silicon (001) (clean, 2x1 reconstruction), band of the Si-C stretch of CH3 bonded to Si (mixed with the wag of SiH2 bonded to C and Si; one mode per cell) at the reacting site after the step SiH3CH3(g) → SiH2CH3* + H* (at the two atoms of one dimer (bare Si and bare Si)), 2.4 nm² cell
functional: GGA-PBEsol
remark: not checked against measurements; the product may have lower forms; rough, from few k-points
IR intensity per cell summed over both in-plane directions: 6.7 km/mol

amorphous SiO₂ surface model (OH coverage = 4.1 nm⁻²), band of the bend of OH bonded to Si (the higher in wavenumber of 2 such; one mode per cell) at the reacting site before the step O-H* + O-SiH3* → (O)2SiH2* + H2 (earlier: SiH3(NiPr2) binds at O-H and loses NiPr2 as HNiPr2), 1.5 nm² cell
functional: rev-vdW-DF2
remark: not checked against measurements; one small patch, and a learned potential made the glass
IR band intensity per simulation cell (electric field along the surface normal): 34 km/mol